1. Cu₃In₃Mg₂S₁₆Si₄ [P-4, tetragonal]: r²SCAN magnetization M 0.00 μB per atom
2. HfN₄Si₂ [P-3m1, trigonal]: r2SCAN+rVV10 magnetization M 0.00 μB per atom
3. Hf₂K₂O₇Sn [Pnma, orthorhombic]: r²SCAN magnetization M 0.00 μB per atom
4. O₄SbSc [I4₁/a, tetragonal]: r2SCAN+rVV10 magnetization M 0.00 μB per atom
5. Ag₂HgSe₃SnTe [Cm, monoclinic]: r2SCAN+rVV10 magnetization M 0.00 μB per atom
6. Ca₅LiO₉V₃ [Cm, monoclinic]: HSE (remark: the magnetic order is undecided) magnetization M 0.11 μB per atom
7. Bi₂CrO₁₂Se₂ [C2/c, monoclinic]: r2SCAN+rVV10 magnetization M 0.00 μB per atom
8. BiO₁₆ScSn₆ [C2/m, monoclinic]: r²SCAN magnetization M 0.00 μB per atom
9. Bi₄In₆S₁₈SbTl [Pm, monoclinic]: HSE06+D3 magnetization M 0.00 μB per atom
10. MgCu2Si2 [I4/mmm]: GGA-PBEsol magnetization M 0.00 μB per atom
11. Ga₃Ni₄Zn [Im-3m, cubic]: r²SCAN magnetization M 0.00 μB per atom
12. Ba₂BiNaSe [P6₃/mmc, hexagonal]: r²SCAN magnetization M 0.00 μB per atom
13. F₄MoO [P2₁/c, monoclinic]: r2SCAN+rVV10 magnetization M 0.00 μB per atom
14. HfNO₃Rb₂Sc [Pmm2, orthorhombic]: r2SCAN+rVV10 magnetization M 0.00 μB per atom
15. GeSi₂TeTi₂ [P4mm, tetragonal]: r²SCAN magnetization M 0.00 μB per atom
16. MoN₂Ta [Pnma, orthorhombic]: r²SCAN magnetization M 0.00 μB per atom
17. Mg3CdS4 [Pmn21]: HSE magnetization M 0.00 μB per atom
18. PtCuBe2 [Fm-3m]: MS2 magnetization M 0.00 μB per atom
19. CuAl2BO6 [Pnma]: r2SCAN+U magnetization M 0.00 μB per atom
20. Ga₃In₂Na₅O₁₀ [P-1, triclinic]: r2SCAN+rVV10 magnetization M 0.00 μB per atom
21. CdCl₁₀Sr₄ [I4/m, tetragonal]: r2SCAN+rVV10 magnetization M 0.00 μB per atom
22. PdY₂ [I4/mcm, tetragonal]: r²SCAN (remark: the magnetic order is undecided) magnetization M 0.50 μB per atom
23. ClF₁₅Pd₇Sr [R3, rhombohedral]: r2SCAN0 magnetization M 0.08 μB per atom
24. NiReAsO7 [P-3]: r2SCAN+U+rVV10 magnetization M 0.00 μB per atom